Calculated properties

rhombohedral Al$_{2}$NP (R3m, No. 160), +2% (11$\bar{2}$0) biaxial strain by DFT (PBEsol) -> energy relative to the unstrained structure 8.170 meV/atom, average in-plane stress (tensile positive) 4.383 GPa